r2SCAN on r2SCAN+rVV10 geometries predicts that an isolated slab with 6 metal-atom layers built from bulk P21/c HfO2 in the (-111) orientation (bare, doped with 1 La for Hf and 1 F for O per 44 Å² cell, dopants in the middle layers) (remark: not checked against measurements) has a solution energy (taking up hexagonal La2O3 and HF and giving off monoclinic HfO2 and H2O) of 0.341 eV per La and an abs. change in face-to-face E_vac offset (doped vs. undoped) of 0.43 eV.